Simulation summary

## Cr2Co3Zn (P4/mmm, no. 123)
r²SCAN results
mean atomic volume: 11 A^3/atom